Calculated properties

With DD-r2SCAN + one-dimensional multiphonon theory with HSE06 coupling, we obtain for the vacancy–oxygen complex (V_C–O_C) in 4H-SiC (on the hexagonal site of C and the quasi-cubic site of C, net spin 0 μB at charge +2 and 1 μB at charge +1) (remark: from an extrapolated curve; other routes probably dominate; such values missed their lab check badly, and real capture can be far faster) a direct multiphonon capture cross-section at 300 K (electron capture at charge +2) of 1.7e-23 cm². With HSE06 + one-dimensional multiphonon theory, we obtain for Fe on Ga's site next to a vacancy of N in wurtzite GaN (space group P63mc) (net spin 4 μB at charge 0 and 3 μB at charge -1) (remark: a real capture probably passes through an excited state; other routes probably dominate; such values missed their lab check badly, and real capture can be far faster) a direct multiphonon capture cross-section at 300 K (electron capture at charge 0) of 4.1e-19 cm², a direct multiphonon capture cross-section at 150 K (electron capture at charge 0) of 4.5e-19 cm², a direct multiphonon capture cross-section at 450 K (electron capture at charge 0) of 3.7e-19 cm², a direct multiphonon capture coefficient at 300 K (electron capture at charge 0) of 1.1e-11 cm³/s, an activation energy of the capture cross-section near 300 K (electron capture at charge 0) of -0.01 eV and a direct multiphonon capture cross-section at 300 K (hole capture at charge -1) of 3e-24 cm². With HISS + one-dimensional multiphonon theory with HSE06 coupling, we obtain for the vacancy–tungsten complex (V_O–W_Hf) in baddeleyite-type HfO2 (on the O site with 3 Hf neighbours at a mean 2.08 Å, net spin 2 μB at charge 0 and 3 μB at charge -1, in a metastable form at charge 0) (remark: such values missed their lab check badly, and real capture can be far faster) a direct multiphonon capture cross-section at 300 K (electron capture at charge 0) of 3e-15 cm².